First-principles data

formula & space group & system & method & remark & result \\
\hline
NiSi (nickel monosilicide) & No. 62 & Ti$_{\mathrm{Ni}}$, rich limits from the elemental reference phases or the onset of spontaneous vacancy formation, neglecting secondary compound phases & PBEsol on r2SCAN geometries & not checked against measurements & solution energy (Ni-rich, Ti from bulk Ti) 1.43 eV; solution energy (Si-rich, Ti from bulk Ti) 0.25 eV \\
WSi2 & I4/mmm & interstitial Na & RPBE on r2SCAN geometries & not checked against measurements; may not be converged with the cell's size; it pushes an atom of Si off its site & solution energy (against bulk Na) 8.06 eV \\
Si$_{4}$O$_{5}$N$_{2}$ in the amorphous state & - & one Ar atom, most favorable site in one cell, center to nearest glass atom 3.15 Å before insertion, shortest contact after insertion 3.17 Å for Ar–O & r2SCAN on r2SCAN+rVV10 geometries & not checked against measurements; a learned potential made the glass & solution energy (from the free gas, negative if bound) -0.05 eV \\
TiAl$_{3}$ (titanium trialuminide) & No. 139 & Mn$_{\mathrm{Ti}}$ & PBEsol on r2SCAN geometries & not checked against measurements & solution energy (against bulk Mn and bulk Ti) 1.18 eV \\